Simulation summary

Phosphorus at the sulfur position in Cu2ZnSiS4 (Pnma) was studied in the study of a defect (r2SCAN, against HSE06's band edges, with one trapped carrier's self-interaction removed), where its defect formation energy at mid-gap under the most favorable growth conditions equals 0.44 eV.
Within the study of a defect (r2SCAN, against HSE06's band edges), N on O's site in delafossite AgAlO2 (R-3m) is found to have a defect formation energy at mid-gap under the most favorable growth conditions of 5.01 eV.
Phosphorus at the sulfur position in Be2Ga2S5 (P-4) was studied in the study of a defect (r2SCAN+rVV10, against HSE06's band edges, with one trapped carrier's self-interaction removed), where its defect formation energy at mid-gap under the most favorable growth conditions equals -0.09 eV.
Within the study of a defect (r2SCAN+rVV10, against HSE06's band edges), hydrogen at an interstitial site in FeAsP3 (C2/c) is found to have a defect formation energy at mid-gap under the most favorable growth conditions of 1.54 eV.